{"formula": "BeCN2", "sg": "P21/c", "xc": "DFT-r2SCAN", "density [g/cm³]": 2.70, "energy above competing phases [meV/atom]": -80, "cohesive energy [eV/atom]": 5.84}
{"formula": "Tm4Nb2O11", "sg": "P-1", "xc": "DFT-PBE", "density [g/cm³]": 7.93}
{"formula": "Cu2CdHfTe4", "sg": "P-42m", "xc": "DFT-r2SCAN", "density [g/cm³]": 6.39, "energy above competing phases [meV/atom]": 33, "cohesive energy [eV/atom]": 3.56}
{"formula": "KAgF3 (potassium trifluoroargentate(II))", "sg": "Pnma", "xc": "DFT-HSE06", "density [g/cm³]": 4.07}